When a defect pair of a N-on-Se substitution and a P-on-Se substitution in 2H-tungsten diselenide (space group No. 194) (2H polytype, at the measured lattice, charge 0, C1 symmetry, local vibrational mode: the 7th highest of 7, mostly of atoms other than the defect's N and P, in a phonon gap) is calculated with r2SCAN, the kinetic energy fraction of the mode localized on a W neighbor at 1.99 Å from the defect N is 0.23, the kinetic energy fraction of the mode localized on a W neighbor at 1.98 Å from the defect N is 0.23 and the kinetic energy fraction of the mode localized on a W neighbor at 2.02 Å from the defect N is 0.17.
We ran HSE06 on a defect pair of a substitutional Ag dopant and interstitial H in Si (silicon) (global-minimum configuration found for each charge state) (remark: it may have changed its form) and found that its shift of the defect formation energy on +1.5% hydrostatic volume change, q = -1, Fermi level pinned at the valence band maximum is -110 meV and its change in defect formation energy at +2% biaxial strain in the (001) plane, most favorable orientation, charge state -1, Fermi level at the VBM is -470 meV.